Calculated properties

| Compound | Case | Method | Remark | Result |
|---|---|---|---|---|
| gaseous TaClBr3 | name: tribromochlorotantalum | G0W0@ωB97X-D3(BJ)//ωB97X-D3(BJ) | not checked against measurements | electron binding energy of occupied level 7, numbered downward from the highest with degenerate levels taken together 12.6 eV; electron binding energy of occupied level 8, numbered downward from the highest with degenerate levels taken together 12.9 eV; electron binding energy of occupied level 9, numbered downward from the highest with degenerate levels taken together 13.0 eV; electron binding energy of occupied level 10, numbered downward from the highest with degenerate levels taken together 13.1 eV; electron binding energy of occupied level 11, numbered downward from the highest with degenerate levels taken together 13.2 eV; electron binding energy of occupied level 12, numbered downward from the highest with degenerate levels taken together 14.1 eV |
| SiHCl2 on Si-terminated NbSi2(10-12) with 7.8 preadsorbed CH3 per nm² | surface cell area 1.53 nm² | r2SCAN+rVV10//rev-vdW-DF2 | the same calculation in rev-vdW-DF2 missed its lab check on clean surfaces; the surface itself rearranges; may include a further rebuilding of the surface | formation energy taking HCl(g), SiH4(g) and H2(g) as reference states -1.73 eV; adsorption energy difference from the bare surface (positive if weaker) 0.85 eV |
| Y-substituted R3m InGaZnO4 (Zn-site fraction 6.25%, dopant density 7.7×10²⁰ cm⁻³) | Ga and Zn ordered into distinct layers, neutral dopants in a periodic supercell, r2SCAN lattice constants of the pristine crystal | r2SCAN | not checked against measurements | average relative change in lattice parameter for an unconstrained cell 0.360 %; eigenstrain along the c axis 0.608 %; linear strain transverse to c on releasing the cell constraint 0.236 %; fractional lattice constant change divided by dopant number density 4.70 Å³; computed shift in band-gap energy when only the dopants' lattice strain is included -0.048 eV |
| substrate-free Hf0.5Zr0.5O2 film with a thickness of 6 cation layers, cut parallel to the (111) plane of the polar Pca21 crystal | polar axis c, Hf and Zr in alternate planes, with 1 × (OH⁻ added on the positive face and H⁺ added on the negative face), doped with 1 Ti for Hf per 45 Å² cell, dopants in the outermost cation layer at the polarization's negative face | one-shot HSE06 on r2SCAN+rVV10 orbitals and geometries | the same calculation in r2SCAN+rVV10 missed its lab check | segregation energy relative to the slab center (negative = favorable) -0.282 eV per Ti |